| crystal | symmetry | theory | K0 [GPa] |
|---|---|---|---|
| In4SnSb2Se | I-42m | r²SCAN+rVV10 | 44 |
| Mn2FeTaO6 | R3 | DFT (r2SCAN) | 173 |
| Hf2Ti2N3 | C2/m | DFT (r2SCAN) | 232 |
| Cr4SnS8 | F-43m | r²SCAN+U | 62 |
| Kurrol's salt (NaPO3) | P21/c | DFT (r2SCAN) | 41 |
| BaIn2Te2S2 | Cccm | DFT (r2SCAN) | 26 |
| Y2MgSn2 | P4/mbm | DFT (r2SCAN) | 66 |
| Ti4WC5 | C2/m | DFT (r2SCAN) | 290 |
| Co5Si3 | P63/mcm | DFT (r2SCAN) | 197 |
| NiGeTeO6 | P312 | r²SCAN+U | 160 |
| YNiSi3 | Cmmm | DFT (r2SCAN) | 128 |
| PbTi2O6 | P-31m | DFT (r2SCAN) | 184 |